Computed values

Task: estimate the r²SCAN+rVV10 result for intermetallic Y$_5$Ni$_2$Bi (I4/mcm).
Answer: magnetic moment per atom 0.0 Bohr magnetons per atom

Task: estimate the r²SCAN+D4 result for praseodymium iridium iodide (PrIrI) (P-3m1).
Answer: formation energy from the elements -1.2 eV atom⁻¹

Q: What does r2SCAN give for niobium nitride (Nb$_3$N) (Pnma)?
A: The formation energy from the elements is -0.7 eV atom⁻¹.

Q: What does r2SCAN give for Ba$_{24}$Bi$_{15}$SbO$_{64}$ (R3m)?
A: The formation energy from the elements is -1.9 eV atom⁻¹.

Task: estimate the a learned potential, on slabs that it relaxed and DFT didn't result for monoclinic BaBiO$_3$ (C2/m).
Answer: average surface energy of the equilibrium crystal shape from slabs relaxed with a machine-learned potential rather than DFT 0.77 J m⁻², surface area share of the dominant form in the equilibrium morphology (slabs relaxed by ML potential, not DFT) 25 %, Wulff shape flatness (MLIP-relaxed slabs, no DFT relaxation) 1.06, elongation of the equilibrium crystal shape from slabs relaxed with a machine-learned potential rather than DFT 1.048 and Wulff particle sphericity Ψ (surface slabs relaxed by a machine-learning force field, not DFT) 0.95

Task: estimate the r2SCAN result for iron nickel boride (Fe$_3$Ni$_3$B$_2$) (P2$_1$).
Answer: magnetic moment per atom 1.0 Bohr magnetons per atom

Task: estimate the r²SCAN+rVV10 result for LaSi$_3$N$_5$ (P2$_1$2$_1$2$_1$).
Answer: formation energy from the elements -1.5 eV atom⁻¹

Q: What does r2SCAN give for the (105) surface of ScCo2Si2 (I4/mmm) (no spin)?
A: The γ$_{surf}$ is 2.1 J m⁻².

Q: What does r2SCAN give for titanium oxide (Ti$_{10}$O$_{13}$) (C2/m)?
A: The formation energy from the elements is -3.0 eV atom⁻¹.

Q: What does r2SCAN give for titanium gallium carbide (Ti$_5$Ga$_2$C$_3$) (R-3m)?
A: The V/N is 13 A^3/atom.

Q: What does r2SCAN give for intermetallic Sr$_2$Ga$_3$ (Cmcm)?
A: The shear elastic modulus is 28 GPa and the Young's modulus (Y) is 67 GPa.

Q: What does r2SCAN give for copper cobalt oxide (Cu$_2$CoO$_5$) (C2/c)?
A: The shear elastic modulus is 90 GPa and the Young's modulus (Y) is 232 GPa.

Q: What does DD-RSH-CAM with spin-orbit coupling give for orthorhombic SrSnO$_3$ (Pnma)?
A: The calculated energy band gap is 4.8 eV.
In experiments on it, the band gap is 3.93 eV.

Q: What does r2SCAN give for intermetallic V$_3$W$_5$ (P4/mmm)?
A: The shear elastic modulus is 99 GPa and the Young's modulus (Y) is 266 GPa.

Q: What does r²SCAN+U with 1 eV on Fe give for the orthorhombic YFeO$_3$ (121) surface (Pnma) (on: anion, u: Fe 1)?
A: The anion-site hydrogen adsorption energy ΔE$_{ads}$ is -0.98 eV.

Task: estimate the rev-vdW-DF2 result for 1T-NbTe2 (P-3m1).
Answer: formation energy from the elements -0.4 eV atom⁻¹

Task: estimate the HSE06 result for Al$_3$BC$_3$ (P6$_3$/mmc).
Answer: calculated minimum direct energy gap 3.22 eV

Q: What does HSE06 give for a neutral vacant O site in TiSiO$_4$ (F-43m) (O-rich growth conditions)?
A: The defect formation enthalpy ΔH$_f$ is 5.6 eV.

Task: estimate the r2SCAN result for SrSCl (Cmce).
Answer: electronic dielectric permittivity ε$_{el}$ (r2SCAN meta-GGA) 3.69

Task: estimate the B3LYP result for Mg31TlGe16 (I-43m).
Answer: calculated energy band gap 0.0 eV

Q: What does r²SCAN+rVV10 give for a (110)-oriented surface of copper magnesium tin telluride (Cu$_2$MgSnTe$_4$) (I-42m) (remark: may be polar)?
A: The γ$_{surf}$ is 0.5 J m⁻².

Task: estimate the DD-r²SCANH with spin-orbit coupling result for CsNa3Li12Ge4O16 (I4/m).
Answer: DD-r²SCANH E$_g$(min. direct) − E$_g$(fundamental) 0.07 eV

Task: estimate the r2SCAN result for hafnium cobalt arsenide (HfCoAs) (Pnma).
Answer: magnetic moment per atom 0.0 Bohr magnetons per atom

Task: estimate the r²SCAN+rVV10 result for the intermetallic ScHfRu$_2$ (331) surface (Fm-3m).
Answer: γ$_{surf}$ 2.8 J m⁻²

Q: What does r2SCAN give for PrIn2Sn (P4/mmm)?
A: The shear elastic modulus is 25 GPa and the Young's modulus (Y) is 65 GPa.

Q: What does r2SCAN give for a neutral O vacancy in Ruddlesden-Popper Sr3Mo2O7 (I4/mmm)?
A: The total magnetic moment difference (cell with one vacancy minus perfect cell) is 0.02 Bohr magnetons.

Task: estimate the HSE06 result for cobalt tantalum oxide (Co$_4$Ta$_2$O$_9$) (P-3c1).
Answer: calculated minimum direct energy gap 3.65 eV

Q: What does HSE06 give for lithium cadmium chloride (Li$_2$Cd$_3$Cl$_8$) (C2/m)?
A: The calculated minimum direct energy gap is 5.10 eV.

Q: What does HSE06+D3 give for Tl$_2$SnCl$_4$F$_2$ (C2/m)?
A: The calculated energy band gap is 4.8 eV.

Q: What does r2SCAN give for intermetallic La$_6$Ir$_3$Pd (P2$_1$/m)?
A: The magnetic moment per atom is 0.0 Bohr magnetons per atom.

Task: estimate the PBE0 result for AuAl31O48 (R3).
Answer: calculated energy band gap 3.4 eV

Task: estimate the r²SCANh result for rock-salt YN (Fm-3m).
Answer: calculated energy band gap 1.1 eV
In experiments on YN (Fm-3m), the band gap is 1.5 eV.